Relaxed structures from a DFT study of Pt on Si's site at the perfect screw dislocation in Si (Fd-3m)

They can include metastable forms and reference structures, such as a clean host or a free molecule. Learned potentials proposed many of the starting structures, and made any amorphous part.

The defect in the dipole's cell (PtSi575), relaxed in r2SCAN:
576
Lattice="20.3435 -18.8596 1.9249 19.8426 18.8596 -1.9245 0 0 15.3992" pbc="T T T"
Si 28.893 9.811 -0.943
Si 13.282 8.968 -0.692
Si 26.658 9.072 -0.723
Si 13.278 6.612 -0.626
Si 15.501 9.776 -0.554
Si 24.412 13.009 -0.57
Si 17.764 5.877 -0.459
Si 24.443 5.925 -0.519
Si 19.973 9.039 -0.491
Si 22.195 9.845 -0.529
Si 15.5 12.136 -0.528
Si 22.189 12.203 -0.483
Si 19.983 6.683 -0.445
Si 17.721 12.934 -0.449
Si 17.794 3.523 -0.317
Si 17.7 15.289 -0.322
Si 19.912 16.104 -0.296
Si 19.85 18.456 -0.053
Si 15.736 0.363 -0.027
Si 39.061 0.382 0
Si 13.572 -0.453 0.05
Si 5.596 0.442 0.08
Si 28.811 0.516 0.31
Si 34.397 3.367 0.327
Si 24.648 -3.507 0.396
Si 13.505 -2.813 0.361
Si 5.484 2.787 0.357
Si 26.871 -2.699 0.539
Si 11.32 -3.703 0.646
Si 7.716 3.51 0.607
Si 11.307 -6.023 0.723
Pt 32.212 2.513 0.682
Si 7.709 5.885 0.702
Si 29.144 -6.663 0.835
Si 30.021 6.666 0.884
Si 30.02 9.026 0.933
Si 9.056 -6.688 1.05
Si 9.924 6.656 1.048
Si 9.924 9.021 0.968
Si 31.359 -5.89 1.175
Si 27.766 6.007 1.191
Si 12.16 9.768 1.186
Si 25.547 9.849 1.249
Si 31.345 -3.511 1.265
Si 27.766 3.69 1.284
Si 14.409 5.846 1.346
Si 25.546 12.214 1.305
Si 6.764 -2.664 1.38
Si 12.205 2.678 1.35
Si 16.632 6.647 1.44
Si 23.326 6.706 1.415
Si 16.625 9.005 1.386
Si 23.32 9.064 1.378
Si 18.846 9.807 1.432
Si 14.37 12.942 1.37
Si 4.545 -3.487 1.5
Si 33.557 -2.74 1.488
Si 25.578 2.793 1.55
Si 14.427 3.487 1.493
Si 21.106 5.903 1.487
Si 18.838 12.162 1.471
Si 21.056 12.968 1.464
Si 10.287 -0.55 1.603
Si 18.921 2.735 1.641
Si 21.134 3.546 1.622
Si 21.029 15.322 1.6
Si 33.459 -0.358 1.768
Si 25.512 0.432 1.846
Si 23.345 -0.383 1.921
Si 2.196 0.416 1.902
Si 12.406 0.354 1.884
Si 18.991 0.384 1.906
Si 35.704 0.358 1.897
Si 16.784 -0.432 1.956
Si 6.678 -0.338 2.026
Si 19.144 -16.126 2.172
Si 21.359 -15.308 2.199
Si 21.278 -3.545 2.209
Si 16.833 -2.786 2.187
Si 35.585 2.698 2.235
Si 21.341 -12.954 2.33
Si 19.08 -6.714 2.339
Si 21.301 -5.902 2.348
Si 14.621 -3.591 2.291
Si 23.491 -2.727 2.255
Si 4.356 3.574 2.283
Si 16.842 -12.265 2.372
Si 23.561 -12.15 2.406
Si 16.852 -9.892 2.425
Si 23.562 -9.792 2.439
Si 19.08 -9.076 2.381
Si 14.631 -5.946 2.422
Si 14.598 -13.1 2.472
Si 25.789 -6.628 2.513
Si 10.156 -2.774 2.513
Si 12.412 -9.094 2.63
Si 25.783 -8.983 2.577
Si 12.417 -6.745 2.635
Si 28.04 -3.492 2.584
Si 31.118 3.588 2.589
Si 28.026 -5.86 2.701
Si 8.814 2.869 2.654
Si 28.806 0.592 2.833
Si 31.111 5.911 2.788
Si 8.712 0.563 2.93
Si 28.892 9.83 2.916
Si 7.935 -5.867 3.041
Si 11.059 5.852 3.042
Si 32.505 -6.739 3.098
Si 28.909 2.901 3.144
Si 7.947 -3.498 3.156
Si 30.247 -2.761 3.217
Si 11.063 3.485 3.182
Si 13.284 6.638 3.229
Si 26.661 6.72 3.175
Si 13.276 9.002 3.161
Si 26.661 9.076 3.156
Si 24.439 5.932 3.339
Si 15.5 9.792 3.289
Si 22.193 9.837 3.317
Si 15.49 12.154 3.31
Si 24.41 12.999 3.268
Si 34.697 -3.55 3.41
Si 17.758 5.868 3.387
Si 19.978 6.676 3.4
Si 19.971 9.032 3.355
Si 22.188 12.194 3.363
Si 17.715 12.943 3.4
Si 36.92 -2.78 3.537
Si 3.395 -2.719 3.481
Si 15.567 2.698 3.475
Si 17.784 3.512 3.527
Si 24.459 3.577 3.47
Si 17.691 15.298 3.527
Si 22.249 2.767 3.57
Si 19.904 16.108 3.556
Si 26.775 -0.331 3.724
Si 3.243 -0.378 3.816
Si 36.874 -0.429 3.772
Si 15.609 0.355 3.831
Si 22.296 0.416 3.833
Si 32.483 0.41 3.841
Si 39.079 0.384 3.825
Si 19.833 18.459 3.819
Si 13.383 -0.46 3.932
Si 20.105 -0.403 3.86
Si 5.408 0.436 3.897
Si 22.488 -16.094 4.096
Si 17.986 -15.347 4.113
Si 17.953 -3.572 4.126
Si 20.164 -2.756 4.105
Si 30.384 -0.538 4.13
Si 24.637 -3.487 4.243
Si 13.492 -2.805 4.21
Si 5.471 2.795 4.207
Si 34.487 3.488 4.248
Si 17.989 -12.995 4.274
Si 24.684 -12.932 4.333
Si 20.215 -12.186 4.262
Si 20.213 -9.828 4.307
Si 22.437 -9.021 4.348
Si 15.755 -6.731 4.333
Si 22.435 -6.661 4.298
Si 17.972 -5.928 4.257
Si 13.513 -12.251 4.448
Si 15.751 -9.089 4.366
Si 24.659 -5.85 4.393
Si 26.856 -2.661 4.362
Si 32.25 2.725 4.409
Si 26.908 -12.15 4.505
Si 13.536 -9.895 4.506
Si 26.909 -9.795 4.517
Si 11.26 -3.527 4.46
Si 7.657 3.685 4.493
Si 11.266 -5.902 4.559
Si 7.668 6.004 4.567
Si 29.146 -6.683 4.69
Si 29.993 6.705 4.75
Si 29.138 -9.042 4.763
Si 9.928 9.026 4.819
Si 30.007 9.052 4.802
Si 9.05 -6.667 4.909
Si 9.921 6.668 4.894
Si 31.398 -6.015 5.011
Si 31.41 -3.695 5.081
Si 27.791 5.898 5.064
Si 12.157 9.778 5.064
Si 25.53 9.875 5.099
Si 6.774 -2.696 5.2
Si 12.217 2.649 5.228
Si 27.792 3.522 5.165
Si 14.41 5.833 5.192
Si 16.626 9.003 5.228
Si 23.312 9.067 5.231
Si 25.53 12.228 5.16
Si 14.38 12.918 5.238
Si 4.553 -3.504 5.336
Si 14.437 3.47 5.347
Si 21.098 5.907 5.337
Si 16.633 6.643 5.287
Si 23.315 6.71 5.267
Si 18.85 9.804 5.279
Si 18.843 12.162 5.314
Si 21.064 12.97 5.31
Si 33.592 -2.794 5.355
Si 25.569 2.79 5.405
Si 21.041 15.327 5.442
Si 8.693 0.532 5.451
Si 18.91 2.737 5.488
Si 21.121 3.552 5.471
Si 6.574 -0.372 5.73
Si 33.658 -0.434 5.657
Si 18.972 0.385 5.732
Si 25.686 0.445 5.667
Si 16.782 -0.435 5.759
Si 23.463 -0.373 5.765
Si 2.196 0.414 5.799
Si 35.828 0.365 5.754
Si 12.304 0.324 5.878
Si 19.135 -16.126 6.004
Si 21.355 -15.316 6.034
Si 16.827 -2.786 6.027
Si 14.617 -3.595 6.136
Si 21.289 -3.531 6.064
Si 23.505 -2.716 6.115
Si 35.666 2.704 6.09
Si 4.35 3.573 6.133
Si 21.344 -12.961 6.176
Si 16.873 -12.215 6.226
Si 19.095 -9.053 6.233
Si 19.092 -6.696 6.192
Si 21.311 -5.888 6.201
Si 14.652 -13.016 6.328
Si 23.566 -12.157 6.254
Si 16.874 -9.858 6.277
Si 23.561 -9.8 6.287
Si 14.632 -5.95 6.262
Si 25.789 -9.017 6.419
Si 12.409 -6.731 6.437
Si 25.784 -6.654 6.356
Si 28.008 -3.499 6.403
Si 8.822 2.755 6.36
Si 12.404 -9.088 6.453
Si 28.009 -5.867 6.542
Si 10.165 -2.883 6.507
Si 31.112 3.494 6.467
Si 30.362 -0.572 6.65
Si 31.127 5.862 6.586
Si 10.269 -0.577 6.782
Si 28.882 9.837 6.775
Si 7.918 -5.861 6.902
Si 30.256 -2.88 6.923
Si 11.041 5.846 6.885
Si 32.502 -6.726 6.997
Si 7.917 -3.496 7.036
Si 11.03 3.478 7.005
Si 26.644 6.735 6.983
Si 13.283 8.965 7.005
Si 26.652 9.083 6.983
Si 28.908 2.769 7.102
Si 13.279 6.61 7.073
Si 15.505 9.768 7.139
Si 24.412 13.009 7.131
Si 17.764 5.88 7.241
Si 24.434 5.93 7.185
Si 19.973 9.04 7.209
Si 22.196 9.844 7.172
Si 15.507 12.123 7.161
Si 22.188 12.203 7.217
Si 17.724 12.93 7.247
Si 34.708 -3.587 7.276
Si 3.416 -2.721 7.321
Si 15.586 2.707 7.336
Si 24.446 3.575 7.321
Si 19.984 6.683 7.256
Si 36.92 -2.784 7.399
Si 22.237 2.767 7.415
Si 17.798 3.524 7.385
Si 17.707 15.284 7.37
Si 19.917 16.102 7.399
Si 32.399 0.33 7.539
Si 22.289 0.414 7.64
Si 19.86 18.454 7.64
Si 3.375 -0.377 7.673
Si 20.083 -0.403 7.688
Si 26.666 -0.37 7.71
Si 36.876 -0.435 7.664
Si 15.739 0.364 7.673
Si 39.065 0.385 7.698
Si 13.573 -0.452 7.75
Si 5.599 0.44 7.777
Si 22.478 -16.092 7.949
Si 18.033 -15.34 7.974
Si 17.944 -3.565 7.974
Si 20.155 -2.754 7.951
Si 28.784 0.538 7.983
Si 18.009 -12.986 8.121
Si 20.227 -12.18 8.111
Si 22.437 -6.664 8.148
Si 17.966 -5.922 8.107
Si 24.645 -3.505 8.095
Si 13.507 -2.811 8.061
Si 5.482 2.785 8.053
Si 34.524 3.469 8.078
Si 24.685 -12.931 8.191
Si 20.221 -9.825 8.155
Si 15.75 -9.083 8.218
Si 22.441 -9.021 8.197
Si 15.746 -6.726 8.185
Si 24.659 -5.863 8.24
Si 26.865 -2.695 8.236
Si 32.308 2.647 8.224
Si 13.519 -12.229 8.295
Si 11.321 -3.701 8.347
Si 7.715 3.509 8.304
Si 26.901 -12.13 8.402
Si 13.522 -9.865 8.356
Si 26.905 -9.779 8.394
Si 11.307 -6.019 8.424
Si 7.707 5.883 8.401
Si 29.142 -6.671 8.534
Si 29.141 -9.035 8.614
Si 30.014 6.673 8.577
Si 30.021 9.032 8.641
Si 9.923 6.652 8.748
Si 9.923 9.016 8.668
Si 9.052 -6.67 8.761
Si 31.358 -5.903 8.875
Si 27.762 6.008 8.89
Si 12.159 9.759 8.886
Si 31.353 -3.529 8.965
Si 27.752 3.69 8.972
Si 14.409 5.846 9.046
Si 25.546 9.852 8.956
Si 25.544 12.216 9.01
Si 6.765 -2.666 9.082
Si 12.205 2.678 9.05
Si 16.632 6.647 9.141
Si 23.326 6.708 9.122
Si 16.624 9.004 9.087
Si 23.318 9.065 9.083
Si 18.846 9.806 9.133
Si 14.385 12.895 9.072
Si 4.545 -3.487 9.2
Si 33.586 -2.807 9.204
Si 25.57 2.796 9.248
Si 14.427 3.487 9.194
Si 21.107 5.904 9.192
Si 18.838 12.161 9.171
Si 21.056 12.967 9.165
Si 10.287 -0.549 9.304
Si 18.924 2.737 9.348
Si 21.138 3.548 9.333
Si 21.029 15.321 9.3
Si 33.482 -0.463 9.475
Si 25.502 0.436 9.547
Si 23.338 -0.381 9.622
Si 2.203 0.415 9.599
Si 12.407 0.354 9.584
Si 18.992 0.386 9.609
Si 35.706 0.354 9.59
Si 16.785 -0.431 9.657
Si 6.677 -0.34 9.727
Si 19.157 -16.124 9.867
Si 21.367 -15.307 9.894
Si 21.28 -3.54 9.909
Si 16.834 -2.784 9.887
Si 35.663 2.698 9.944
Si 21.345 -12.952 10.029
Si 19.088 -6.702 10.038
Si 21.307 -5.895 10.049
Si 14.621 -3.59 9.992
Si 23.49 -2.724 9.956
Si 4.359 3.574 9.981
Si 16.879 -12.222 10.072
Si 23.563 -12.149 10.105
Si 16.874 -9.864 10.124
Si 23.563 -9.791 10.138
Si 19.095 -9.058 10.081
Si 14.632 -5.945 10.122
Si 14.656 -13.027 10.165
Si 25.789 -6.629 10.212
Si 10.155 -2.773 10.215
Si 12.413 -9.091 10.33
Si 25.783 -8.984 10.276
Si 12.418 -6.743 10.335
Si 28.039 -3.497 10.277
Si 31.164 3.473 10.27
Si 28.026 -5.865 10.398
Si 8.811 2.869 10.353
Si 31.158 5.837 10.418
Si 28.805 0.56 10.502
Si 8.711 0.562 10.631
Si 28.9 9.814 10.627
Si 11.057 5.85 10.742
Si 32.507 -6.75 10.798
Si 7.934 -5.864 10.753
Si 28.921 2.863 10.8
Si 7.947 -3.495 10.863
Si 30.249 -2.776 10.91
Si 11.06 3.484 10.882
Si 13.283 6.636 10.93
Si 26.67 6.713 10.88
Si 13.276 8.999 10.863
Si 26.665 9.071 10.86
Si 24.447 5.93 11.045
Si 15.502 9.784 10.997
Si 22.191 9.838 11.02
Si 15.495 12.141 11.023
Si 24.408 13 10.971
Si 34.728 -3.617 11.105
Si 17.757 5.87 11.09
Si 19.977 6.677 11.103
Si 19.97 9.033 11.057
Si 22.186 12.196 11.065
Si 17.716 12.939 11.103
Si 36.933 -2.794 11.233
Si 3.395 -2.719 11.182
Si 15.566 2.698 11.177
Si 17.783 3.513 11.231
Si 24.485 3.576 11.184
Si 17.694 15.295 11.23
Si 22.266 2.767 11.281
Si 19.905 16.106 11.258
Si 26.774 -0.34 11.414
Si 3.243 -0.378 11.517
Si 36.895 -0.441 11.455
Si 32.511 0.342 11.518
Si 15.608 0.355 11.531
Si 22.299 0.416 11.539
Si 39.095 0.38 11.517
Si 19.834 18.456 11.521
Si 13.383 -0.46 11.632
Si 20.107 -0.401 11.563
Si 5.408 0.436 11.597
Si 22.493 -16.095 11.793
Si 18.034 -15.348 11.826
Si 17.954 -3.57 11.827
Si 20.165 -2.754 11.806
Si 30.387 -0.552 11.812
Si 24.639 -3.487 11.941
Si 13.491 -2.806 11.91
Si 5.47 2.795 11.908
Si 34.533 3.476 11.93
Si 18.006 -12.992 11.974
Si 24.684 -12.932 12.033
Si 20.225 -12.182 11.965
Si 20.219 -9.824 12.007
Si 22.442 -9.018 12.049
Si 15.756 -6.729 12.034
Si 22.438 -6.659 11.998
Si 17.974 -5.925 11.958
Si 13.54 -12.246 12.14
Si 15.757 -9.086 12.066
Si 24.661 -5.849 12.093
Si 26.859 -2.665 12.057
Si 32.321 2.662 12.093
Si 26.907 -12.151 12.205
Si 13.539 -9.893 12.207
Si 26.908 -9.796 12.217
Si 11.259 -3.528 12.161
Si 7.656 3.685 12.193
Si 11.267 -5.904 12.261
Si 7.668 6.004 12.268
Si 29.145 -6.687 12.388
Si 30.043 6.611 12.431
Si 29.137 -9.045 12.463
Si 9.928 9.027 12.52
Si 30.032 8.989 12.492
Si 9.054 -6.676 12.617
Si 9.92 6.668 12.594
Si 31.397 -6.026 12.71
Si 31.411 -3.708 12.776
Si 27.817 5.877 12.759
Si 12.157 9.779 12.765
Si 25.532 9.872 12.799
Si 6.772 -2.694 12.903
Si 12.214 2.649 12.928
Si 27.876 3.506 12.869
Si 14.408 5.833 12.894
Si 16.625 9.002 12.936
Si 23.313 9.066 12.931
Si 25.531 12.226 12.86
Si 14.377 12.921 12.947
Si 4.551 -3.502 13.039
Si 33.614 -2.863 13.027
Si 14.434 3.47 13.047
Si 21.099 5.906 13.038
Si 16.631 6.642 12.991
Si 23.317 6.709 12.968
Si 18.848 9.805 12.981
Si 18.842 12.163 13.018
Si 21.062 12.971 13.012
Si 25.626 2.781 13.115
Si 21.039 15.328 13.146
Si 8.692 0.532 13.152
Si 18.913 2.736 13.189
Si 21.126 3.551 13.172
Si 33.708 -0.525 13.305
Si 6.572 -0.37 13.432
Si 35.849 0.345 13.431
Si 18.971 0.384 13.434
Si 25.705 0.435 13.37
Si 16.781 -0.436 13.46
Si 23.474 -0.373 13.466
Si 2.197 0.414 13.501
Si 12.303 0.323 13.578
Si 19.165 -16.131 13.713
Si 21.375 -15.316 13.742
Si 16.826 -2.787 13.728
Si 14.616 -3.598 13.836
Si 21.293 -3.53 13.764
Si 23.51 -2.716 13.815
Si 35.665 2.68 13.793
Si 4.354 3.574 13.839
Si 21.348 -12.96 13.879
Si 16.88 -12.217 13.924
Si 19.097 -9.053 13.933
Si 19.093 -6.696 13.892
Si 21.313 -5.888 13.901
Si 14.661 -13.026 14.026
Si 23.568 -12.155 13.957
Si 16.876 -9.86 13.977
Si 23.564 -9.798 13.989
Si 14.631 -5.954 13.963
Si 25.792 -9.012 14.12
Si 12.408 -6.737 14.137
Si 25.789 -6.648 14.056
Si 28.018 -3.487 14.099
Si 8.821 2.755 14.06
Si 12.409 -9.096 14.152
Si 28.017 -5.858 14.24
Si 10.165 -2.884 14.206
Si 31.243 3.391 14.204
Si 30.394 -0.549 14.329
Si 31.164 5.794 14.313
Si 10.268 -0.578 14.481
Si 7.918 -5.863 14.601
Si 30.273 -2.862 14.615
Si 11.041 5.847 14.585
Si 32.5 -6.725 14.699
Si 7.917 -3.497 14.736
Si 11.03 3.479 14.705
Si 26.658 6.723 14.677
Si 28.97 2.741 14.858
Si 34.704 -3.58 14.988
Si 3.414 -2.72 15.024
Si 15.583 2.706 15.034
Si 24.468 3.57 15.015
Si 36.919 -2.785 15.101
Si 32.493 0.367 15.094
Si 22.251 2.765 15.11
Si 22.294 0.411 15.339
Si 3.372 -0.376 15.376
Si 20.086 -0.404 15.387
Si 26.686 -0.376 15.414
Si 36.872 -0.436 15.363
Si 22.483 -16.093 15.658
Si 18.034 -15.351 15.672
Si 17.944 -3.568 15.674
Si 20.156 -2.756 15.651
Si 17.999 -12.999 15.823
Si 20.22 -12.186 15.812
Si 22.436 -6.667 15.848
Si 17.964 -5.925 15.807
Si 24.686 -12.93 15.893
Si 20.216 -9.831 15.856
Si 15.748 -9.089 15.917
Si 22.439 -9.024 15.898
Si 15.745 -6.73 15.886
Si 24.659 -5.865 15.941
Si 13.528 -12.24 15.994
Si 26.903 -12.128 16.103
Si 13.522 -9.872 16.057
Si 26.907 -9.776 16.095
Si 29.143 -9.029 16.314
